| crystal | symmetry | case | functional | remark | result |
|---|---|---|---|---|---|
| WSe₅ | P2₁, no. 4 | - | r²SCAN+rVV10 | - | ΔHf -0.28 eV atom⁻¹ |
| AlAg₃P₂ | Cmce, no. 64 | - | r²SCAN+rVV10 | - | magnetization M 0.00 μ_B/atom |
| TaGaCo₂S₆ | P-3m1, no. 164 | - | r²SCAN+rVV10 | - | ΔHf -0.63 eV atom⁻¹ |
| LaF | P-3m1, no. 164 | non-spin-polarized | r2SCAN meta-GGA | - | volume 23.1 Å³ per atom |
| NiBa₅O₂ | P-1, no. 2 | - | r2SCAN meta-GGA | the magnetic order is undecided | maximum on-site magnetic moment 0.57 μB; net magnetization 0.00 T; magnitude of the spin polarization at the Fermi level 0.00 %; energy change from FM to the most stable non-FM ordering -7 meV per magnetic atom |
| TiHfC | P4/mmm, no. 123 | - | r2SCAN meta-GGA | - | magnetization M 0.00 μ_B/atom |
| AgFeO₄Se | P2₁/c, no. 14 | - | r²SCAN+U+rVV10 | - | volume 12.5 Å³ per atom |
| 6H-BaOsO3 | P63/mmc | - | r2SCAN meta-GGA | - | ΔHf -1.94 eV atom⁻¹ |